monoclinic Zn5In2Sn5N12 (space group Pc); HSE06; calculated minimum direct energy gap: 1.23 eV; calculated band gap with SOC: 1.23 eV